Simulation summary

* Ga2B2P3Sb (space group P1), neutral B_P center (site 3 of 6), 32-atom cell: HSE06 theoretical gap between filled and empty levels 0.000 eV
* CoAg3Al3(11-20) (space group R3m), 7.1 Å film: r2SCAN work function 4.33 eV
* Cd2Zn4STe2Se3 (space group Cm): Stillinger-Weber (force field) transverse speed of sound in a polycrystal 2.442 km/s, elastic Debye temperature 274.6 K
* MgLaYAg (space group P4mm), (110) surface, 5.3 Å film: r2SCAN surface energy 0.94 J/m²
* Ta2NbMoS8 (space group Pmm2), Br_S center (next to 2 Mo and 1 Ta), 1 in 16: LDA density of states within about 0.4 eV of the Fermi level 0.466 states/eV per atom
* TiCrCo2 (space group P4/mmm): r2SCAN+rVV10 (remark: doubtful) density of states within about 0.4 eV of the Fermi level 0.419 states/eV per atom, spin polarisation near the Fermi level 65.18 %, largest spin moment on one atom 2.444 μB
* FeSi2(110) (space group Fm-3m), 7.6 Å film: r2SCAN mean distance to the nearest neighbour 2.310 Å, distance between the film's outermost nuclei 6.002 Å, shortest distance between two atoms 2.294 Å
* Sb2STe2 (space group R3m), under +1.2% of biaxial strain in the (0001) plane: rev-vdW-DF2 lattice constant a 4.234 Å, lattice constant c 28.71 Å
* Pd3Au2Al (space group Cmmm), Zn substituting for Pd (13-fold site), 8.33% Zn: vdW-DF3-opt1 density of states within about 0.4 eV of the Fermi level 0.297 states/eV per atom
* Pd3NiSe8 (space group C2/m), free-standing 2D crystal, 1 layer: HSE06+D3(BJ) ionization energy 5.67 eV
* AgIn2SbTe2(110) (space group Cmc21), 13.7 Å film: PBEsol electron affinity 4.05 eV
* NbNi4 (space group Imma), (100) surface, 7.6 Å film: r2SCAN+rVV10 surface energy 2.81 J/m²
* Y2Pt(001) (space group Pnma), 13.1 Å film: HSE06 theoretical band gap 0.00 eV
* CuGaGe(110) (space group F-43m), 4.1 Å film: LDA theoretical band gap 0.00 eV
* Pb2CdSe3(10-10) (space group P-3m1), 3.6 Å film: HSE12 ionization energy 5.00 eV
* Ag3Al7 (space group C2/m): EAM (force field) bulk modulus 101 GPa
* Sc5GaN6 (space group Pmmm), neutral Sc vacancy (site 2 of 3), 48-atom cell: PBEsol (remark: doubtful: the moment doesn't fit the electron count, so bands are partly filled on this k-mesh) net spin moment of the cell 0.733 μB, largest spin moment on one atom 0.100 μB
* Ta2Zn3Al3 (space group Pmmm), In_Zn center (next to 4 Al, 4 Ta and 4 Zn), 1 in 12: TM density of states within about 0.4 eV of the Fermi level 0.365 states/eV per atom
* ordered Mg0.4Cd0.6S0.8Te0.2(11-20) (space group R3m), 4.2 Å film: PBEsol surface energy 0.34 J/m²
* SrAu10Zn2 (space group P-1), neutral Zn-on-Au antisite (site 2 of 6), 26-atom cell, from the pure elements: PET-OMat-S (machine-learned potential) formation energy -0.38 eV
* TaNb2Al(110) (space group P4/mmm), 7.2 Å film: r2SCAN+SOC work function 4.77 eV
* LaAuGe (space group P-6m2), As substituting for Ge, 1 in 12: PET-OMat-S (machine-learned potential) substitution energy -0.58 eV
* CaAl4 (space group Fmmm): PBEsol elastic Debye temperature 282.3 K
* Ag7Al (space group Fm-3m), neutral Al_i center, 32-atom cell, Al-rich: r2SCAN formation energy 1.77 eV
* Ti2V2C3(001) (space group C2/m), 4.9 Å film: HSE12s theoretical band gap 0.00 eV
* α-Sn (space group Fd-3m), Cu substituting for Sn, 1 in 32: BEEF-vdW density of states within about 0.4 eV of the Fermi level 0.321 states/eV per atom
* Be2Hf (space group P6/mmm), (11-20) surface, 11.3 Å film: r2SCAN surface energy 2.74 J/m²
* Pd(0001) (space group R-3m), 13.6 Å film: PET-OMat-S (machine-learned potential) surface energy 1.20 J/m²; vs expt.: Pd (fcc, Fm-3m): mean surface energy 2.1 J/m²
* Pb4SnS4Te (space group R3m), (11-20) surface, 8.5 Å film: WC ionization energy 4.43 eV
* YbAu3(100) (space group Pmmn), 7.4 Å film: r2SCAN surface energy 0.88 J/m²
* Y6P2As3Sb (space group C2/m): PET-OMat-S (machine-learned potential) volume 24.9 Å³ per atom
* RuSi4P4 (space group P1), Sn_Si center (site 2 of 4), 1 in 16: r2SCAN substitution energy 0.92 eV